Computed values

GGA-PBEsol gives Ru3Si (Fm-3m) (remark: doubtful) a spin polarisation near the Fermi level of 7.99 %.

GGA-PBEsol gives Ba2O6PrSb (Fm-3m, no. 225) (+2.4% isotropic strain within the (110) plane) a spin polarisation near the Fermi level of 100 %, a largest spin moment on one atom of 1.807 μB, an energy relative to the unstrained cell of 11.33 meV/atom and a mean in-plane stress, positive in tension of 4.785 GPa.

r²SCAN predicts that Ba2BiO6V (P4/mmm, no. 123) (remark: doubtful) has a spin polarisation near the Fermi level of 63.56 % and a largest spin moment on one atom of 0.851 μB.

GGA-PBE predicts that HfO8Ti2V (Pmmm, no. 47) (ε_[001] = +2%, uniaxial) (remark: doubtful) has a spin polarisation near the Fermi level of 91.39 %.

GGA-PBE gives CFeGaMn2 (P4/mmm, no. 123) a spin polarisation near the Fermi level of -16.84 % and a largest spin moment on one atom of 1.441 μB.

GGA-PBE predicts that Li8VO6 (R-3) (+2.25% biaxial strain in the (0001) plane) (remark: doubtful) has a spin polarisation near the Fermi level of 99.67 %.

WC gives BiLa2O6Ru (R3, no. 146) a spin polarisation near the Fermi level of -99.33 % and a largest spin moment on one atom of 0.610 μB.

DFT-LDA gives MnS2 (manganese disulphide) (Fd-3m, no. 227) a spin polarisation near the Fermi level of -8.50 % and a largest spin moment on one atom of 2.477 μB. Experiment gives MnS2 (pyrite, Pa-3) an ordered moment of 5 μB (for Mn).

GGA-PBEsol predicts that a two-dimensional structure of AlCl2FeO2 (remark: not the ground state) has a spin polarisation near the Fermi level of -28.19 % and a largest spin moment on one atom of 3.618 μB.

DFT-LDA gives MnNi2Si (P42/mmc, no. 131) (remark: not the ground state) a spin polarisation near the Fermi level of -30.66 % and a largest spin moment on one atom of 3.168 μB.

GGA-PBE predicts that O6RuSr2Ti (P4/mbm, no. 127) (remark: doubtful) has a spin polarisation near the Fermi level of -24.52 % and a largest spin moment on one atom of 1.232 μB.

DFT-LDA gives Cr3O8Sn (C2/m, no. 12) ((001) plane strained biaxially by +2.25%, remaining dimensions unchanged) (remark: doubtful: the average over energy may be far from the value at the Fermi level itself, and can even change the other way) a spin polarisation near the Fermi level of 91.75 %.

GGA-PBE gives AlBi2O6Ru (P4/mmm, no. 123) (remark: doubtful) a spin polarisation near the Fermi level of -19.85 %.

GGA-PBE gives CoMnPr (Ima2, no. 46) (+2.4% isotropic strain within the (001) plane) a spin polarisation near the Fermi level of 0.65 %, a largest spin moment on one atom of 2.441 μB, an energy relative to the unstrained cell of 13.49 meV/atom and a mean in-plane stress, positive in tension of 1.975 GPa.

LAK predicts that GePt4V (P-6m2, no. 187) ((0001) plane strained biaxially by +2.4%, remaining dimensions unchanged) has a spin polarisation near the Fermi level of 45.95 % and a largest spin moment on one atom of 1.699 μB.

GGA-PBE predicts that HfO4V (I-4m2, no. 119) (-2% isotropic strain within the (001) plane) has a spin polarisation near the Fermi level of 98.85 %, a largest spin moment on one atom of 1.031 μB, an energy relative to the unstrained cell of 9.045 meV/atom and a mean in-plane stress, positive in tension of -5.451 GPa.